Calculations on the band of the Ge-H stretch of GeH bonded to three Si (one mode per cell) at the reacting site after the step PH3(g) → PH2* + H* (at the two atoms of one dimer (bare Si and bare Ge)) on clean (2 × 1) Si(001) surface (2.4 nm² surface cell) with PBEsol (remark: the product may have lower forms) yield a harmonic wavenumber of 2016 cm-1.
With rev-vdW-DF2, we obtain for the band of the N-N stretch of NH2 bonded to Hf and N (mixed with the wag of NH2 bonded to Hf and N; one mode per cell) at the reacting site after the step O-HfCl3* + N2H4 → O-HfCl2(NHNH2)* + HCl (earlier: HfCl4 binds at O-H and loses Cl as HCl) on α-cristobalite SiO₂(101) with a single-silanol density of 4.9 nm⁻² (1.6 nm² surface cell) (remark: such values missed their lab check in r2SCAN+rVV10; the product may have lower forms) a harmonic wavenumber of 882 cm-1.